Calculated properties

crystal & case & method & remark & transition-state energy relative to that on the clean surface, both referenced to the gas phase [eV] \\
\hline
bond scission N2O(a) → NO(a) + N(a) on Ru(0001) with an ethylbenzene adlayer of 1.3 molecules/nm² & 1.59 nm² cell, PhEt: ethylbenzene & rev-vdW-DF2 & this method missed its lab check on clean surfaces' barriers; the clean surface's value is doubtful; the clean surface's cell may differ in width & -0.15 \\
elementary step MoCl5* → MoCl4* + Cl* on H-covered Mo(110) with 5.3 preadsorbed H atoms per nm² & simulation cell of 1.12 nm² in the surface plane & optB88-vdW//rev-vdW-DF2 & the same calculation in rev-vdW-DF2 missed its lab check on clean surfaces' barriers; the clean surface's value is doubtful; further bonds break past the saddle; the top lies below the separated reactants or products & -0.03 \\